First-principles data

formula  symmetry  system  method  remark  electron effective mass [m0]
Pb4GaTaO8  Cmmm  -  MS0  -  0.35
trigonal RbCrVCl6  P-31c, no. 163  -  DFT (r2SCAN)  doubtful  4.70
monoclinic Hg2Be3Se3Te2  Cm, no. 8  -  DFT (r2SCAN)  -  0.15
ZnAl2S2TeSe  P1  on the lattice of ZnGa2S2TeSe  PBEsol+U  -  0.30